Simulation summary

cubic Pd3In intermetallic (space group Pm-3m), Mo at the In position (MoIn), substitution level 1/8 by TM (remark: doubtful: it includes the strain energy of another functional's geometry) -> energy of substitution 0.87 eV
monoclinic NaVO2F2 (space group P2_1), K at the Na position (K_Na), substitution level 1/4 by HSE (remark: doubtful: it includes the strain energy of another functional's geometry) -> energy of substitution 0.04 eV
SnS2 (space group R-3m), Si substituting for Sn (site 1 of 2), 1 in 12 by rVV10 -> energy of substitution 0.22 eV
monoclinic Ta2Nb7 intermetallic (space group C2/m), Hf at the Nb position (HfNb) (site 1 of 4), substitution level 1/28 by GGA-PBEsol -> energy of substitution 0.23 eV
orthorhombic MgCd3SeTe3 (space group Amm2), S at the Se position (SSe), substitution level 1/4 by SOGGA11 (remark: doubtful: it includes the strain energy of another functional's geometry) -> energy of substitution 0.16 eV
stannite Cu2CdSnSe4 (space group I-42m), Te substituting for Se, 1 in 16 by HSE (remark: doubtful: it includes the strain energy of another functional's geometry) -> energy of substitution 0.42 eV
cubic ZrRuRhGa intermetallic (space group F-43m), Hf at the Zr position (HfZr), substitution level 1/8 by GGA-PBEsol -> energy of substitution -0.16 eV
tetragonal silver copper aluminum telluride AgCuAl2Te4 (space group I-4), S at the Te position (STe), substitution level 1/16 by LDA (remark: doubtful: it includes the strain energy of another functional's geometry) -> energy of substitution -0.84 eV
monoclinic calcium zirconium titanium oxide CaZrTi2O7 (space group C2), N at the O position (NO) (site 3 of 4), substitution level 1/21 by GGA-PBEsol -> energy of substitution 5.52 eV
RbCuO2 (space group C2/c), K substituting for Rb, 1 in 8 by HSE (remark: doubtful: it includes the strain energy of another functional's geometry) -> energy of substitution -0.05 eV
NbIr3 (space group Pm-3m), Cd substituting for Ir, 1 in 24 by GGA-PBEsol -> energy of substitution 2.07 eV
rhombohedral KB2SbO6 (space group R-3), P at the Sb position (PSb), substitution level 1/4 by GGA-PBEsol (remark: doubtful: two programs disagree under PBEsol) -> energy of substitution -0.97 eV
hexagonal PtAg5 intermetallic (space group P-6m2), Au at the Ag position (AuAg) (site 2 of 3), substitution level 1/20 by r²SCAN -> energy of substitution -0.21 eV
L12 AuCu3 (space group Pm-3m), Mn at the Cu position (MnCu), substitution level 1/24 by r²SCAN -> energy of substitution -0.24 eV
hexagonal tantalum niobium nitride Ta2NbN3 (space group P-6), Bi at the Ta position (BiTa) (3-fold site), substitution level 1/12 by PET-OMat-S (machine-learned potential) -> energy of substitution 5.25 eV
double perovskite MgLa2GeO6, Y at the La position (YLa), substitution level 1/8 by MACE-MPA-0 (machine-learned potential) -> energy of substitution 0.35 eV
cubic zirconium nitride Zr4N (space group Pm-3m), O at the N position (ON), substitution level 1/8 by OFR2 (remark: doubtful: it includes the strain energy of another functional's geometry) -> energy of substitution -1.92 eV
tetragonal GeSi7 (space group I-42m), Al at the Si position (AlSi) (site 2 of 3), substitution level 1/28 by r²SCAN+rVV10 (remark: doubtful: it includes the strain energy of another functional's geometry) -> energy of substitution 0.96 eV
omega-phase Ti, substitutional Ge dopant (GeTi) (14-fold site), substitution level 1/36 by r²SCAN -> energy of substitution -1.02 eV
K5PdO2Br (space group P4/mmm), Sr substituting for K (10-fold site), 1 in 20 by SevenNet-l3i5 (machine-learned potential) -> energy of substitution -0.38 eV
tetragonal Ag6InAl intermetallic (space group P4/mmm), Pb at the Ag position (PbAg) (next to 8 Ag, 2 Al and 2 In), substitution level 1/24 by PBEsol+D3(BJ) (remark: doubtful: it includes the strain energy of another functional's geometry) -> energy of substitution 0.96 eV
cubic Ru3Sn7 intermetallic (space group Im-3m), Cu at the Sn position (CuSn) (7-fold site), substitution level 1/28 by r²SCAN+rVV10 (remark: doubtful) -> energy of substitution 1.95 eV
AgGa2Se4 (space group P-42m), Li substituting for Ag, 1 in 4 by LDA (remark: doubtful: it includes the strain energy of another functional's geometry) -> energy of substitution -1.71 eV
monoclinic strontium aluminum oxide SrAl4O7 (space group C2/c), Na at the Sr position (NaSr), substitution level 1/4 by GGA-PBEsol -> energy of substitution 5.22 eV